Q: What does r²SCAN+U+rVV10 shifted to the HSE06 gap give for C14H28CoN2O12 (P-1)?
A: The onset of direct absorption at 1 per μm is 4.15 eV, the computed onset above band gap is 0.01 eV, the onset of direct absorption at 10 per μm is 5.01 eV, the direct absorption at 589 nm is 0.00 per μm and the efficiency of an ideal solar cell 0.5 μm thick by direct absorption is 0.0 %.

Q: What does r²SCAN+U+rVV10 give for Cl4Cs2F2V (C2/m)?
A: The electron density of states mass is 14 m_e, the effective density of conduction states at 300 K is 1.3e+21 per cm³, the distance to the next conduction band of its spin is 0.01 eV, the hole mass is 19 m_e, the hole density of states mass is 11 m_e and the effective density of valence states at 300 K is 9.6e+20 per cm³.